At the HISS level, a C vacancy near the interface of SiO2 on the polar faces of 4H-SiC (model 3) (0.7 Å from interface 2 toward the 4H-SiC bulk, C face (000-1) of 4H-SiC in contact with SiO2, Si-coordinated site, CN = 4) (remark: one site in one model; a metastable level in HSE06; the defect moves or rebonds away from this site; not converged with the cell's size; the same calculation in HSE06 missed its lab check) shows a +2/+1 trap level above the valence band edge of 4H-SiC of 3.17 eV.